First-principles data

Compound  Space group  System  Theory  Remark  Result
beta-Si$_3$N$_4$  -  titanium–silicon complex ($\mathrm{Ti_{Si}}$–$\mathrm{Si_{N}}$), charge +2, spin 3/2, on the N site with 3 Si at a mean 1.74 Å, about Cs symmetry, nucleus: N with 3 Si at 1.72 to 1.76 Å, 3.34 Å from the atom with the most spin, mean of 2 alike  DD-PBE0 on HSE06 geometries  the ground state is unsure  isotropic ¹⁴N hyperfine coupling a 5.11 MHz; axial ¹⁴N hyperfine coupling b (A∥ = a + 2b) 0.58 MHz; quadrupole coupling eQVzz/h of ¹⁴N -2.38 MHz; net spin on the atom (in its Voronoi cell) 0.041 electrons
hydroxylated beta-Ga$_2$O$_3$ (010) surface with 5.8 terminal and 5.8 bridging OH groups per square nanometre  -  reaction O-ZnMe* + H2O → O-Zn(OH)* + CH4 (co-reactant's ligand exchange; following O-H* + ZnMe2 → O-ZnMe* + CH4; the grafted Zn is bonded to one O and two OH of the surface), 1.37 nm² cell  transition-state theory on r2SCAN+rVV10  this method missed its lab check on barriers  log10 of the rate constant of crossing the barrier in s⁻¹ (from the adsorbed state, 300 °C) 4.0; log10 of the rate constant of crossing the barrier in s⁻¹ (from the adsorbed state, 400 °C) 5.3
Si$_2$CN$_4$  Aea2, No. 41  silver at the carbon position  r²SCAN  this charge state isn't settled  Bader charge of the Ag atom (defect charge +2) 0.68 e; Bader charge of the Ag atom (defect charge 0) 0.75 e
N at an O vacancy near the interface of SiO$_2$ with Si-strained Si$_{0.75}$Ge$_{0.25}$(001)  -  0.3 Å into the Si0.75Ge0.25 from interface 1  HSE  one site in one model; shallow levels aren't counted; the defect moves or rebonds away from this site  stable charge with the Fermi level at the VBM of Si0.75Ge0.25 1 e; stable charge with the Fermi level at the CBM of Si0.75Ge0.25 -1 e
hexagonal La2O3  P-3m1  F on O's site next to Zr on La's site, charge +2, on the O site with 6 La at 2.73 Å  r²SCAN  such values missed their lab check, which had only other elements  initial-state La 3d binding-energy shift from the perfect crystal (one atom 4.9 Å from the defect's centre) 0.37 eV
α-In$_2$Se$_3$-type AlInSe$_3$ monolayer ordered Se-Al-Se-In-Se upward  -  relaxed from a polar start, fourfold metal below and sixfold above  r²SCAN  not checked against measurements; another form is lower than the polar one  valence band maximum relative to the vacuum above -6.550 eV; conduction band minimum relative to the vacuum above -5.028 eV
HfO$_2$  Pca2$_1$, No. 29  carbon–carbon complex ($\mathrm{C_{O}}$–$\mathrm{C_{O}}$), charge +1, at a 4-fold site of O, C1 symmetry, atom: one of the defect's two C, with 1 C, 4 Hf and 2 O as neighbours  r²SCAN  -  on-site force constant (stiffest axis, with all other atoms held) 57.9 eV/Å²; on-site force constant (middle axis, with all other atoms held) 19.9 eV/Å²; on-site force constant (softest axis, with all other atoms held) 6.28 eV/Å²
In-Zn-O in the amorphous phase (In:Zn at. ratio 1:3)  -  O atom (bonded to 1 In and 3 Zn at 1.97 to 2.22 Å), defect-free, quenched sample 6  r²SCAN  such values missed their lab check; a learned potential made the glass  quadrupole coupling C_Q of ¹⁷O -2.83 MHz; field-gradient asymmetry η 0.45
unsupported (111) nanosheet comprising 6 cationic layers of m-HfO$_2$ (P21/c)  -  bare, doped with 1 Si for Hf per 49 Å² cell, dopants in the outermost cation layer  one-shot HSE06 on r2SCAN+rVV10 orbitals and geometries  the same calculation in r2SCAN+rVV10 missed its lab check  segregation energy from the film's middle (negative if favorable) -1.871 eV per Si
In-Ga-Zn oxide (amorphous, 2:3:1 metal atomic ratio)  -  O atom (bonded to 1 In and 2 Ga at 1.84 to 2.20 Å), defect-free, quenched sample 8  HSE06 on r2SCAN geometries  such values missed their lab check; a learned potential made the glass  quadrupole coupling C_Q of ¹⁷O 6.36 MHz
ZrHfO$_4$  Pc, No. 7  hydrogen–lanthanum complex ($\mathrm{H_{i}}$–$\mathrm{La_{Hf}}$), polar orthorhombic phase, Hf and Zr in alternate (001) planes, charge 0, atom: O with 1 H at 0.98 Å, 1 Hf at 2.11 Å, 1 Zr at 2.28 Å and 1 La at 2.46 Å, 1.0 Å from the defect  r2SCAN ΔSCF  such values missed their lab check  core-level O 1s binding-energy shift (relative to the same site in the perfect crystal) 2.19 eV; core-level O 1s binding-energy shift (relative to the mean over O's sites in the perfect crystal) 1.97 eV; initial-state part of the O 1s shift (relative to the same site in the perfect crystal) 1.46 eV; final-state (screening) part of the O 1s shift (relative to the same site in the perfect crystal) 0.73 eV
H-covered Si(110)  -  reaction H* + H* → H2(g) (recombinative desorption) at two top atoms that face each other across a trough (Si-H and Si-H), 1.25 nm² cell  transition-state theory on RPBE//r2SCAN+rVV10  r2SCAN+rVV10 missed its lab check on barriers  log10 of the rate constant of crossing the barrier in s⁻¹ (400 °C) -2.4; log10 of the rate constant of crossing the barrier in s⁻¹ (600 °C) 1.5; log10 of the rate constant of crossing the barrier in s⁻¹ (800 °C) 4.0; log10 of the rate constant of crossing the barrier in s⁻¹ (1000 °C) 5.7
gas-phase reaction RhF$_6$ + HCl → RhClF$_5$ + HF  -  -  ωB97M-V//ωB97X-D3(BJ)  this method missed its lab check on transition metals' reaction enthalpies  reaction enthalpy at 298 K -51.3 kJ/mol; Gibbs energy of reaction at 100 °C and 1 bar -60.9 kJ/mol; Gibbs energy of reaction at 200 °C and 1 bar -63.4 kJ/mol; Gibbs energy of reaction at 300 °C and 1 bar -65.9 kJ/mol; Gibbs energy of reaction at 400 °C and 1 bar -68.4 kJ/mol
the reaction H2O* + Cl* → HCl* + OH* on Mo(110) precovered with 5.3 Cl per nm²  -  1.12 nm² cell  harmonic transition-state theory on optB88-vdW//rev-vdW-DF2  the same calculation in rev-vdW-DF2 missed its lab check on clean surfaces' barriers; an adsorbed state may be short-lived; the saddle has no imaginary mode on a rigid slab; the layer rearranges into a higher form than its reference, and a lower one may exist  log10 of the backward rate constant in s⁻¹ (300 °C, per site at unit coverages) 11.0
Ru  P6$_3$/mmc, No. 194  cleavage fracture on a (0001) plane decorated with Ta_Ru substitutional defects, 3.95 Ta per nm² or 1 per 4 primitive cells of the plane, neutral cell, cut between atomic planes 2.13 Å apart, with Ta in the crystal before cleaving  r²SCAN  -  Bader charge of Ta 1.40 e; shortest Ta-Ru distance 2.704 Å; expansion normal to the sheet 0.05 Å
ferroelectric Pca2_1 Hf$_{0.5}$Zr$_{0.5}$O$_2$(001) film sandwiched between Nb(110) electrodes under short-circuit conditions  -  8 cation planes thick, ordered alloy, bcc Nb strained to fit the film, abrupt single-domain model, polarization counted from cubic fluorite  PBEsol with a finer k-mesh on r2SCAN+rVV10 geometries  the same calculation in HSE06 missed its lab check  electron barrier (interface that the polarization points toward) 0.85 eV